First-principles data

Crystal & Space group & System & Method & Remark & Result \\
\hline
GeIn₂MgN₄ & I4̄ & - & r2SCAN meta-GGA & - & orientationally averaged effective hole mass (harmonic average) 0.397 m0 \\
AsSiW & P4/nmm & - & DFT (PBE) & without LO-TO splitting & top zone-centre optical mode 437 1/cm \\
CuMgO₂ & R3m & - & revTPSS & - & density of states within about 0.2 eV of the Fermi energy 0.726 states/eV per atom; mean Fermi velocity ⟨v_F⟩ 1.923 10⁵ m/s \\
AsCoTi & F4̄3m & in the TiCoSb lattice & r2SCAN meta-GGA & - & CBM effective mass 2.92 m0 \\